First-principles data

crystal; space group; case; functional; remark; result
Al5PBi2Sb2; R3m; (0001) in-plane biaxial strain of +1.6%, no out-of-plane cell relaxation; GGA-PBEsol; -; "energy difference ΔE with respect to the unstrained lattice 5.568 meV/atom; mean biaxial stress (tension positive) 1.901 GPa"
GeSi2; P-3m1; (0001) in-plane biaxial strain of +3%, no out-of-plane cell relaxation; PET-OMat-S (machine-learned potential); -; "energy difference ΔE with respect to the unstrained lattice 22.37 meV/atom; mean biaxial stress (tension positive) 5.271 GPa"
silicon (Si); C2/m; -1% strain applied along the [100] axis; r²SCAN; -; "energy difference ΔE with respect to the unstrained lattice 0.842 meV/atom; stress along the uniaxial loading direction (positive for tension) -1.283 GPa"
Ba2Y2O5; C2/m; -1.5% strain applied along the [100] axis; GGA-PBEsol; -; "energy difference ΔE with respect to the unstrained lattice 1.432 meV/atom; stress along the uniaxial loading direction (positive for tension) -1.807 GPa"
boron nitride (BN); F-43m; -1% (111) biaxial strain; GGA-PBEsol; -; "energy difference ΔE with respect to the unstrained lattice 4.077 meV/atom; mean biaxial stress (tension positive) -11.12 GPa"
AlSiS; R-3m; -0.75% (0001) biaxial strain; r²SCAN+D3(BJ); -; "energy difference ΔE with respect to the unstrained lattice 1.264 meV/atom; mean biaxial stress (tension positive) -1.262 GPa"
Be2Cd2ZnHgS6; Cm; [100]–[010] shear strain: +1.5%; MACE-MPA-0 (machine-learned potential); -; "energy difference ΔE with respect to the unstrained lattice 0.208 meV/atom; stress in shear 0.209 GPa"
TiSnO4; I-4m2; +4.5% (001) biaxial strain; LDA; -; "energy difference ΔE with respect to the unstrained lattice 37.20 meV/atom; mean biaxial stress (tension positive) 10.62 GPa"
wurtzite InP; P63mc; +1.5% uniaxial strain along [1-100], other dimensions held; GGA-PBEsol; -; "energy difference ΔE with respect to the unstrained lattice 1.936 meV/atom; stress along the uniaxial loading direction (positive for tension) 1.654 GPa"
Cd4Zn3S5Te2; R3m; -1% (0001) biaxial strain; r²SCAN; -; "energy difference ΔE with respect to the unstrained lattice 1.507 meV/atom; mean biaxial stress (tension positive) -0.961 GPa"
RbSrCO3F; P-6m2; (10-10) in-plane biaxial strain of +2%, no out-of-plane cell relaxation; PET-OMAD-S (machine-learned potential); -; "energy difference ΔE with respect to the unstrained lattice 4.187 meV/atom; mean biaxial stress (tension positive) 1.932 GPa"
MgCd3SeTe3; R3m; [11-20]–[0001] shear strain: +1.2%; r²SCAN; -; "energy difference ΔE with respect to the unstrained lattice 0.186 meV/atom; stress in shear 0.150 GPa"
dicopper oxide (Cu2O); Pn-3m; +2.25% strain applied along the [111] axis; LDA+U; -; "energy difference ΔE with respect to the unstrained lattice 0.192 meV/atom; stress along the uniaxial loading direction (positive for tension) 0.252 GPa"
Pd4Ni; I4/mmm; +1% strain applied along the [110] axis; MACE-MPA-0 (machine-learned potential); -; "energy difference ΔE with respect to the unstrained lattice 0.418 meV/atom; stress along the uniaxial loading direction (positive for tension) 0.927 GPa"
Cd3Hg2Se5; R3m; (10-10) in-plane biaxial strain of +1%, no out-of-plane cell relaxation; Stillinger-Weber (force field); -; "energy difference ΔE with respect to the unstrained lattice 2.119 meV/atom; mean biaxial stress (tension positive) 1.197 GPa"
GaAl2P3; I-4m2; +2.4% strain applied along the [001] axis; GGA-PBEsol; -; "energy difference ΔE with respect to the unstrained lattice 3.214 meV/atom; stress along the uniaxial loading direction (positive for tension) 2.205 GPa"
cubic gallium antimonide; -; (001) in-plane biaxial strain of +2%, no out-of-plane cell relaxation; mBEEF; -; "energy difference ΔE with respect to the unstrained lattice 10.89 meV/atom; mean biaxial stress (tension positive) 2.554 GPa"
Mo3SSe4Te; Cm; -1.2% (100) biaxial strain; rVV10; -; "energy difference ΔE with respect to the unstrained lattice 2.041 meV/atom; mean biaxial stress (tension positive) -1.292 GPa"
CdBe3S3Se; Pmm2; -1.5% uniaxial strain along [100]; TM; -; "energy difference ΔE with respect to the unstrained lattice 1.558 meV/atom; stress along the uniaxial loading direction (positive for tension) -1.886 GPa"
CsHF; C2/m; -0.75% uniaxial strain along [100]; vdW-DF3-opt1; -; "energy difference ΔE with respect to the unstrained lattice 0.182 meV/atom; stress along the uniaxial loading direction (positive for tension) -0.340 GPa"
BaMn2Sb2; I4/mmm; +2% uniaxial strain along [100]; r²SCAN; "not the ground state; doubtful"; "energy difference ΔE with respect to the unstrained lattice 2.156 meV/atom; stress along the uniaxial loading direction (positive for tension) 1.184 GPa"
hcp elemental silver; P6_3/mmc; -2% (11-20) biaxial strain; GFN1-xTB (tight binding); -; "energy difference ΔE with respect to the unstrained lattice 5.595 meV/atom; mean biaxial stress (tension positive) -1.960 GPa"
Cs2KNaOI2; Immm; -2.4% (001) biaxial strain; PET-OMat-S (machine-learned potential); -; "energy difference ΔE with respect to the unstrained lattice 5.390 meV/atom; mean biaxial stress (tension positive) -0.979 GPa"
In2AlN3; P3m1; -3% (0001) biaxial strain; GGA-PBEsol; -; "energy difference ΔE with respect to the unstrained lattice 24.89 meV/atom; mean biaxial stress (tension positive) -9.894 GPa"
AcCuTeO6; P312; [11-20]–[0001] shear strain: +3.6%; MACE-MPA-0 (machine-learned potential); -; "energy difference ΔE with respect to the unstrained lattice 2.783 meV/atom; stress in shear 1.761 GPa"
beta-beryllia; -; +1% (110) biaxial strain; PET-OMat-S (machine-learned potential); -; "energy difference ΔE with respect to the unstrained lattice 2.063 meV/atom; mean biaxial stress (tension positive) 4.437 GPa"
InGaO3; Cmc21; +1.5% uniaxial strain along [100]; r²SCAN+D3(BJ); -; "energy difference ΔE with respect to the unstrained lattice 1.637 meV/atom; stress along the uniaxial loading direction (positive for tension) 2.806 GPa"
barium calcium tungstate (Ba2CaWO6); C2/m; -2% strain applied along the [001] axis; rev-vdW-DF2; -; "energy difference ΔE with respect to the unstrained lattice 3.423 meV/atom; stress along the uniaxial loading direction (positive for tension) -3.646 GPa"
Ba2OsBiO6; R-3; -0.75% uniaxial strain along [1-100]; r²SCAN+D3(BJ); "not the ground state; doubtful: the cells may differ in a second way, such as a distortion that only some of them made, so their differences needn't come from the stated change"; "energy difference ΔE with respect to the unstrained lattice 0.177 meV/atom; stress along the uniaxial loading direction (positive for tension) 0.713 GPa"
SnGeSi4; I-4m2; -0.75% biaxial strain in the (001) plane; GGA-PBEsol; -; "energy difference ΔE with respect to the unstrained lattice 1.160 meV/atom; mean biaxial stress (tension positive) -1.062 GPa"
Ca3SeC3; P-6m2; uniaxially strained by -2.25% along [0001], zero transverse strain; rev-vdW-DF2; -; "energy difference ΔE with respect to the unstrained lattice 4.011 meV/atom; stress along the uniaxial loading direction (positive for tension) -3.057 GPa"
Ga4P3As; P3m1; -0.5% (11-20) biaxial strain; PET-MAD-S 1.6 (machine-learned potential); -; "energy difference ΔE with respect to the unstrained lattice 0.523 meV/atom; mean biaxial stress (tension positive) -0.825 GPa"